DFT results

Calculations on the (100) surface of Cd5S3SeTe (Imm2) (8.5 Å film) with mBEEF yield an ionization potential of 5.65 eV.

With MACE-MPA-0 (machine-learned potential), we obtain for BaPdInSn2 (I4mm, tetragonal) an elastic constant C44 of 22.01 GPa, a Poisson's ratio (Hill average) of 0.316, a longitudinal speed of sound in a polycrystal of 3.219 km/s, a transverse speed of sound in a polycrystal of 1.669 km/s and an elastic Debye temperature of 183.3 K.

With HSE, we obtain for the (010) surface of Hf6C5O (C2/m, monoclinic) (14.6 Å film) a density of states within about 0.2 eV of the Fermi level of 0.221 states/eV per atom.

Calculations on the (001) surface of BeTl2GeTe4 (I-42m, tetragonal) (16.4 Å film) with HSE yield a theoretical band gap of 0.78 eV.